## alpha-quartz silicon(IV) oxide in P3<sub>2</sub>21, B<sub>Si</sub>-Li<sub>i</sub> pair, charge -1, spin 1/2, about C1 symmetry, nucleus: Si with 4 O at 1.60 to 1.63 Å, 3.17 Å from the atom with the most spin
HSE06 results
remark: this charge is never the stable one; the isotropic part lacks core polarization
principal ²⁹Si hyperfine value (smallest in size): -30.7 MHz
principal ²⁹Si hyperfine value (middle in size): -31.0 MHz
principal ²⁹Si hyperfine value (largest in size): -38.0 MHz

## 4H-carborundum, Cl<sub>C</sub>-F<sub>i</sub> pair, 4H polytype, charge -1, spin 1/2, on the hexagonal site of C, about C1 symmetry, nucleus: Si with 4 C at 1.85 to 1.88 Å, 2.65 Å from the atom with the most spin
HSE06 results
remark: the isotropic part lacks core polarization
principal ²⁹Si hyperfine value (smallest in size): -42.2 MHz
principal ²⁹Si hyperfine value (middle in size): -42.6 MHz
principal ²⁹Si hyperfine value (largest in size): -46.3 MHz

## β-trisilicon tetranitride, Mg<sub>Si</sub>-P<sub>Si</sub> pair, charge +1, spin 1, about C1 symmetry, nucleus: Si with 4 N at 1.71 to 1.74 Å, 4.57 Å from the atom with the most spin
HSE06 results
remark: the isotropic part lacks core polarization
principal ²⁹Si hyperfine value (smallest in size): 11.9 MHz
principal ²⁹Si hyperfine value (middle in size): 12.1 MHz
principal ²⁹Si hyperfine value (largest in size): 12.7 MHz

## c-elemental silicon, Ga<sub>Si</sub>-Mn<sub>i</sub> pair, charge +1, spin 5/2, about C3v symmetry, nucleus: Si with 4 Si at 2.36 to 2.42 Å and 1 Mn at 2.82 Å, 2.82 Å from the atom with the most spin, mean of 3 alike
HSE06 results
remark: the isotropic part lacks core polarization
principal ²⁹Si hyperfine value (smallest in size): -3.28 MHz
principal ²⁹Si hyperfine value (middle in size): -4.16 MHz
principal ²⁹Si hyperfine value (largest in size): -6.16 MHz